the reaction Mo(acac)2* → Mo(acac)* + acac* on Mo(321), acac: acetylacetonate
functional: r2SCAN+rVV10//rev-vdW-DF2
remark: the same calculation in rev-vdW-DF2 missed its lab check; an earlier saddle may be higher
forward activation barrier from the adsorbed reactant: 0.33 eV

NH₂NH* dissociation to NH₂N* + H* at the (10-11) surface of ruthenium
functional: RPBE//rev-vdW-DF2
forward activation barrier from the adsorbed reactant: 1.21 eV

dissociation step *CHCHC → *CHC + *CH on O/Rh(111) with 7.9 O atoms per nm² already on the surface, 1.01 nm² cell
functional: optB88-vdW//rev-vdW-DF2
remark: the same calculation in rev-vdW-DF2 missed its lab check on clean surfaces' barriers; the layer rearranges into a higher form than its reference, and a lower one may exist; the search may have missed a lower arrangement of the layer
forward activation barrier from the adsorbed reactant: 1.51 eV
reverse activation energy relative to the separately adsorbed products: 1.01 eV
ETS(covered) − ETS(clean), both relative to the gas phase: 2.03 eV